{"compound": "Si(110) slab with H atoms on the remaining surface sites", "system": "band of the Si-H stretch of SiH bonded to three Si (one mode per cell) at the reacting site before the step SiH2Cl* → SiH* + HCl(g) (at two bonded surface atoms (Ge-SiH2Cl and Ge-H)), 1.3 nm² cell", "method": "rev-vdW-DF2", "remark": "not checked against measurements", "per-cell infrared absorption intensity for light polarized normal to the surface [km/mol]": 10}
{"compound": "amorphous SiO2 with 4.1 OH per nm²", "system": "band of the symmetric C-H stretch of CH3 bonded to O (2 modes per cell) at the reacting site after the step O-H* + Si(nPr)(OMe)3 → O-Si(nPr)(OMe)2* + MeOH, 1.5 nm² cell", "method": "r2SCAN+rVV10", "remark": "not checked against measurements; one small patch, and a learned potential made the glass; the product may have lower forms", "per-cell infrared absorption intensity for light polarized normal to the surface [km/mol]": 24}